Calculated properties

Task: estimate the DFT (r2SCAN) result for a (301) slab of Al3Gd2 (space group Fdd2).
Answer: surface energy σ 1.27 J/m²

Task: estimate the r²SCAN+rVV10 result for a (111) slab of AlLa2Sb4 (space group P-4m2).
Answer: surface energy σ 0.80 J/m²